formula, case, functional, remark, result
F-modified Si(100) (13.5 F nm⁻² added to the bare p(2×2) buckled-dimer reconstruction), "one impact of a neutral 25 eV He atom, incident along the normal, on a line that passes 0.72 Å from F 1.0 Å above the top and 1.81 Å from Si 0.2 Å below the top, slab at 0 K, at the moment of the greatest force on the projectile", r2SCAN molecular dynamics, "one trajectory, not a mean", projectile force F_proj 43.0 eV/Å; separation between the projectile and its nearest F neighbour 0.96 Å; depth of the impinging particle referenced to the topmost atom of the host (positive downwards) 0.34 Å; Ek(projectile) 4.82 eV
"Mo(110) covered by a half-monolayer O adlayer in threefold hollows, (2×1) periodicity", "one impact of a neutral 25 eV Ar atom, incident along the normal, aimed at a point 0.1 Å from the highest atom, which is O, on a line that passes 0.10 Å from O 1.1 Å above the top and 1.65 Å from Mo at the top, slab at 0 K, at the moment of the greatest force on the projectile", r2SCAN molecular dynamics, "one trajectory, not a mean", projectile force F_proj 24.7 eV/Å; separation between the projectile and its nearest O neighbour 1.56 Å; depth of the impinging particle referenced to the topmost atom of the host (positive downwards) -2.15 Å; Ek(projectile) 6.77 eV